Within r2SCAN, Zr substituting for Hf (site 1 of 2) in Hf2TaNb3N6 in P3m1 (1 in 8) is found to have a cell length a of 3.020 angstrom, a c-axis lattice parameter of 16.64 angstrom, an avg. dopant–NN distance (6 neighbors) of 2.258 angstrom and a lattice volume change on a per-atom basis of 0.140 %.
Within r2SCAN, a Co atom occupying an Ir lattice site (4-fold site) in Hf$_3$Ir$_5$B$_2$ in P4/mbm, #127 (1/20 substitution) is found to have a cell length a of 9.214 angstrom, a c-axis lattice parameter of 3.361 angstrom, an avg. dopant–NN distance (4 neighbors) of 2.221 angstrom and a lattice volume change on a per-atom basis of -0.878 %.
Cd$_3$Zn$_2$SSe$_4$ in Cm, #8 was studied in r2SCAN, where its cell length a equals 7.198 angstrom, its b lattice parameter equals 4.156 angstrom and its c-axis lattice parameter equals 17.30 angstrom.
A Si atom occupying a Ge lattice site (site 1 of 2) in SrLaIr$_4$Ge$_4$ in P4/mmm, #123 (1/16 substitution) was studied in r2SCAN, where its cell length a equals 4.198 angstrom, its c-axis lattice parameter equals 10.65 angstrom, its avg. dopant–NN distance (5 neighbors) equals 2.445 angstrom and its lattice volume change on a per-atom basis equals -0.323 %.
Within r2SCAN, a Sc atom occupying a Ga lattice site in IGZO (InGaZnO$_4$) in R3m, #160 (1/7 substitution) is found to have a cell length a of 3.321 angstrom, a c-axis lattice parameter of 25.88 angstrom, an avg. dopant–NN distance (5 neighbors) of 2.033 angstrom and a lattice volume change on a per-atom basis of 1.071 %.
Within r2SCAN, a Hg atom occupying a Ga lattice site in Ti$_2$GaN MAX phase (1/8 substitution) is found to have a cell length a of 3.009 angstrom, a c-axis lattice parameter of 13.33 angstrom, an avg. dopant–NN distance (12 neighbors) of 2.921 angstrom and a lattice volume change on a per-atom basis of 1.313 %.
An Au atom occupying a Pt lattice site (site 2 of 2) in PtSi$_3$As$_2$ in P1, #1 (1/6 substitution) was studied in r2SCAN, where its cell length a equals 5.000 angstrom, its b lattice parameter equals 5.706 angstrom, its c-axis lattice parameter equals 8.348 angstrom, its avg. dopant–NN distance (6 neighbors) equals 2.549 angstrom and its lattice volume change on a per-atom basis equals 1.121 %.
A Ti atom occupying a Mn lattice site in MnFe$_7$ in P4/mmm, #123 (1/4 substitution) was studied in PBEsol (remark: doubtful), where its cell length a equals 3.951 angstrom, its c-axis lattice parameter equals 5.589 angstrom, its avg. dopant–NN distance (8 neighbors) equals 2.454 angstrom and its lattice volume change on a per-atom basis equals 1.055 %.
CdIn$_4$Sb$_4$S in Cm, #8 was studied in r2SCAN, where its cell length a equals 7.913 angstrom, its b lattice parameter equals 4.571 angstrom and its c-axis lattice parameter equals 18.66 angstrom.
Within r2SCAN+D3(BJ), an As atom occupying a S lattice site (site 3 of 3) in Sn$_2$S$_3$Se in Cm, #8 (doped with 16.7% arsenic) is found to have a cell length a of 13.24 angstrom, a b lattice parameter of 3.781 angstrom, a c-axis lattice parameter of 6.531 angstrom, an avg. dopant–NN distance (3 neighbors) of 2.689 angstrom and a lattice volume change on a per-atom basis of -2.529 %.
Within r2SCAN, an As atom occupying a Ge lattice site in A15-type V$_3$Ge (1/8 substitution) is found to have a cell length a of 4.733 angstrom, an avg. dopant–NN distance (12 neighbors) of 2.638 angstrom and a lattice volume change on a per-atom basis of -0.202 %.
A Ta atom occupying a Ti lattice site in TiV$_5$Pd$_2$ in P$\bar{4}$m2, #115 (1/4 substitution) was studied in r2SCAN, where its cell length a equals 4.818 angstrom, its c-axis lattice parameter equals 4.853 angstrom, its avg. dopant–NN distance (14 neighbors) equals 2.824 angstrom and its lattice volume change on a per-atom basis equals 0.578 %.
Within r2SCAN, PtIn$_2$ in I4/mcm, #140 is found to have a cell length a of 6.642 angstrom, a c-axis lattice parameter of 5.562 angstrom, a calculated density of 11.50 g/cm3, a mean NN distance of 2.831 angstrom and a separation of the closest pair of atoms of 2.781 angstrom. Measurements on PtIn2 (damiaoite, Fm-3m) find a density of 10.94 g/cm³.
N substituting for O (next to 2 V and 1 W) in WVO4 in I41md (4.17% N) was studied in r2SCAN, where its cell length a equals 6.661 angstrom, its c-axis lattice parameter equals 5.633 angstrom, its avg. dopant–NN distance (3 neighbors) equals 1.878 angstrom and its lattice volume change on a per-atom basis equals 0.170 %.
Al substituting for Ga (site 4 of 6) in Ga6Te3SeS2 in Cm (1 in 18) was studied in r2SCAN+D3(BJ), where its cell length a equals 17.72 angstrom, its b lattice parameter equals 3.878 angstrom, its c-axis lattice parameter equals 10.12 angstrom, its avg. dopant–NN distance (4 neighbors) equals 2.582 angstrom and its lattice volume change on a per-atom basis equals 0.241 %.
Ra$_2$ScSbO$_6$ in Fm$\bar{3}$m, #225 was studied in HSE06, where its cell length a equals 8.299 angstrom.
Within PBEsol, a Mn atom occupying a Ni lattice site in Pd$_3$Ni in I4/mmm, #139 (1/8 substitution) is found to have a cell length a of 3.797 angstrom, a c-axis lattice parameter of 7.622 angstrom, an avg. dopant–NN distance (12 neighbors) of 2.696 angstrom and a lattice volume change on a per-atom basis of 0.548 %.
Within PBEsol, CsZn2BO3Cl2 in R32 is found to have a cell length a of 4.997 angstrom, a c-axis lattice parameter of 28.17 angstrom, a calculated density of 3.217 g/cm3, a mean NN distance of 1.922 angstrom and a mean separation ⟨d⟩ between zinc and its 3 closest neighbors of 1.952 angstrom.
Within r2SCAN, AuCoS$_2$ in P2/c, #13 is found to have a cell length a of 6.784 angstrom, a b lattice parameter of 3.361 angstrom, a c-axis lattice parameter of 5.880 angstrom, a calculated density of 8.003 g/cm3, a mean NN distance of 2.253 angstrom and a β (conventional cell) of 97.93 °.
Within r2SCAN, ScCu$_2$Al$_3$ in P6/mmm, #191 is found to have a cell length a of 5.203 angstrom, a c-axis lattice parameter of 3.987 angstrom, a calculated density of 4.494 g/cm3, a mean NN distance of 2.581 angstrom and a mean separation ⟨d⟩ between copper and its 6 closest neighbors of 2.496 angstrom.
Ni substituting for Al in LaYAl2 in Fm-3m (1 in 16) was studied in r2SCAN, where its cell length a equals 7.393 angstrom, its avg. dopant–NN distance (8 neighbors) equals 3.111 angstrom and its lattice volume change on a per-atom basis equals -0.761 %.
Within r2SCAN, silver(II) sulfate (AgSO$_4$) in P$\bar{1}$, #2 is found to have a cell length a of 4.717 angstrom, a b lattice parameter of 4.758 angstrom and a c-axis lattice parameter of 8.198 angstrom.
Within r2SCAN, a Se atom occupying a Te lattice site in La$_5$InTe$_4$ in I4/m, #87 (1/16 substitution) is found to have a cell length a of 10.30 angstrom, a c-axis lattice parameter of 6.494 angstrom, an avg. dopant–NN distance (6 neighbors) of 3.156 angstrom and a lattice volume change on a per-atom basis of -0.848 %.
Within r2SCAN, Mn substituting for Ti in TiNbGaAl in Pmmm (1 in 8) is found to have a cell length a of 3.919 angstrom, a b lattice parameter of 4.002 angstrom, a c-axis lattice parameter of 4.068 angstrom, an avg. dopant–NN distance (12 neighbors) of 2.811 angstrom and a lattice volume change on a per-atom basis of -0.307 %.
Within r2SCAN, Ge$_6$SSe$_3$Te$_2$ in P3m1, #156 is found to have a cell length a of 3.987 angstrom and a c-axis lattice parameter of 21.42 angstrom.
Sr$_2$TiTaO$_6$ in Fm$\bar{3}$m, #225 was studied in r2SCAN, where its cell length a equals 7.949 angstrom.
Within r2SCAN, a Mn atom occupying a Cr lattice site (site 2 of 3) in Cr$_3$WMo$_2$C$_6$ in P3m1, #156 (doped with 16.7% manganese) is found to have a cell length a of 2.826 angstrom, a c-axis lattice parameter of 16.19 angstrom, an avg. dopant–NN distance (6 neighbors) of 2.039 angstrom and a lattice volume change on a per-atom basis of -0.291 %.
FeCoPd$_2$As$_2$ in P$\bar{4}$m2, #115 was studied in r2SCAN (remark: doubtful), where its cell length a equals 3.734 angstrom, its c-axis lattice parameter equals 6.122 angstrom, its calculated density equals 9.290 g/cm3, its mean NN distance equals 2.391 angstrom and its mean separation ⟨d⟩ between arsenic and its 5 closest neighbors equals 2.378 angstrom.
Within r2SCAN, Sc$_5$Cu$_5$O$_{13}$ in P1, #1 is found to have a cell length a of 5.740 angstrom, a b lattice parameter of 5.951 angstrom and a c-axis lattice parameter of 8.711 angstrom.
Within r2SCAN, Cu$_3$VS$_2$Te$_2$ in Cmm2, #35 is found to have a cell length a of 7.798 angstrom, a b lattice parameter of 8.201 angstrom and a c-axis lattice parameter of 5.619 angstrom.
Nb$_6$VAl in Pm$\bar{3}$, #200 was studied in r2SCAN, where its cell length a equals 5.170 angstrom.
Within r2SCAN, a Pb atom occupying a Ga lattice site in L12 Fe$_3$Ga (1/8 substitution) is found to have a cell length a of 3.677 angstrom, an avg. dopant–NN distance (12 neighbors) of 2.682 angstrom and a lattice volume change on a per-atom basis of 2.910 %.